Computed values

Within LDA (VWN), IrTe₂ (C2/m) is found to have a near-Fermi-level density of states (DOS, window half-width ≈ 0.4 eV) of 0.283 states/eV per atom. A neutral Si interstitial in PtPdSi (F-43m) (24-atom cell) was studied in PW91, where its near-Fermi-level density of states (DOS, window half-width ≈ 0.4 eV) equals 0.492 states/eV per atom. A Si dopant on a Sb site in CuPt-ordered In₂AsSb (1 out of 7) was studied in PBEsol, where its near-Fermi-level density of states (DOS, window half-width ≈ 0.4 eV) equals 0.142 states/eV per atom. Within PW91, Ti₂TaVSi₄ (Pmm2) is found to have a near-Fermi-level density of states (DOS, window half-width ≈ 0.4 eV) of 0.583 states/eV per atom. An As dopant on a Si site in Ta₂Si (I4/mcm) (x_As = 25%) was studied in PBEsol, where its near-Fermi-level density of states (DOS, window half-width ≈ 0.4 eV) equals 0.623 states/eV per atom. A neutral W-on-Si antisite defect (site 1 of 2) in WSiC₂ (P3m1) (32-atom host supercell) was studied in r2SCAN, where its near-Fermi-level density of states (DOS, window half-width ≈ 0.4 eV) equals 0.313 states/eV per atom. Within LAK, a Hf dopant on a Zr site in ZrReSi (P31m) (1 out of 9) is found to have a near-Fermi-level density of states (DOS, window half-width ≈ 0.4 eV) of 0.235 states/eV per atom. A Ge dopant on an In site (site 2 of 2) in In₃Al₂GaAs₃Sb₃ (Cm) (x_Ge = 11.1%) was studied in PBE, where its near-Fermi-level density of states (DOS, window half-width ≈ 0.4 eV) equals 0.125 states/eV per atom.